Calculated properties

At the ωB97M-V//ωB97X-D3(BJ) level, gaseous ZnMe(iBu) (name: isobutyl(methyl)zinc) shows a change in the cation's energy on relaxing from the neutral's geometry of -0.51 eV.